Simulation summary

| compound | space group | method | calculated smallest valence-to-conduction band gap at the same k-point [eV] |
|---|---|---|---|
| Zr2SrBaO6 | P4/mmm, tetragonal | PBE | 3.587 |